Calculated properties

| Compound | Space group | Case | experimental value | Method | Calculated bandgap energy [eV] |
|---|---|---|---|---|---|
| orthorhombic NbZn₆Zr | Cmmm | atomic ordering with P4/mmm symmetry | - | hybrid DFT (HSE06) | 0.00 |
| hexagonal SZn | - | - | band gap 3.91 eV (2H, 2 K, gap at Gamma) | GW (G0W0@PBE) | 3.38 |
| orthorhombic GaMn₄Si₃Sr₂ | Amm2 | - | - | DFT (PBEsol) | 0.00 |
| hexagonal Ga₃Nb₄ | P6/mmm | +1% axial strain in the [11̄00] direction | - | DFT-LDA | 0.00 |